{"formula": "Mg2Pt2Si3", "sg": "C2/m", "xc": "r²SCAN", "average of the 10 shortest interatomic distances from the Pt site [Å]": 2.677}